DFT results

With r2SCAN+rVV10, we obtain for Rb3Bi3UTe8 (R-3m, no. 166) a nearest neighbours (U–Te) of 3.09 Å, a nearest neighbours (Bi–Te) of 3.14 Å and a nearest neighbours (Rb–Te) of 3.63 Å.

With r2SCAN, we obtain for GdTl (P4/mmm, no. 123) (remark: metallic, and in good metals electrons carry most of the heat) a bulk over shear modulus of 2.49, a longitudinal sound speed of 2.83 km/s, a transverse sound speed of 1.45 km/s, a mean sound speed of 1.62 km/s, a Debye temperature of 160 K and a minimum lattice thermal conductivity of 0.35 W/(m K).

With r2SCAN+rVV10, we obtain for TlBiSeS (R3m, no. 160) a field gradient Vzz (Se) of 1.08 ×10²¹ V/m², a field gradient's asymmetry (Se) of 0.00, a field gradient Vzz (S) of -1.10 ×10²¹ V/m², a field gradient's asymmetry (S) of 0.00, a quadrupole coupling size (S) of 1.84 MHz and a highest NQR line (S) of 0.921 MHz.

Calculations on Ca2PaScP4 (P2/m, no. 10) with r2SCAN with spin–orbit coupling yield a valence spin splitting of 0.00 meV, a valence spin splitting coefficient α of 0.00 eV Å, a conduction spin splitting of 0.00 meV and a conduction spin splitting coefficient α of 0.00 eV Å.